Simulation summary

When the band of the antisymmetric deformation of CH3 bonded to N (4 modes per cell) at the reacting site after the step SiMe3(NMe2) → SiMe3* + NMe2* on bare α-quartz SiO2(0001), closed by siloxane bridges (1.4 nm² cell) is calculated with rev-vdW-DF2 (remark: not checked against measurements; the product may have lower forms), the absolute IR intensity A per cell (E-field perpendicular to the surface) is 9.7 km/mol.